Simulation summary

Compound; Symmetry; Functional; Shear modulus (Hill average) [GPa]; Young's modulus (Hill average) [GPa]; Elastic constant C11 [GPa]; Elastic constant C12 [GPa]; Elastic constant C13 [GPa]
MgAg2GeS4; I-4; r²SCAN; 16.30; 44.91; 76.16; 53.94; 54.19